DFT results

formula, symmetry, theory, refractive index at 589 nm in a direction 35° from the b axis, principal refractive index at 589 nm (38° from a), refractive index n for 589 nm light polarised at 15° to the c axis
C₁₂H₉BrN₂, #2, r2SCAN+rVV10 shifted to the HSE06 gap, 1.84, 2.25, 3.79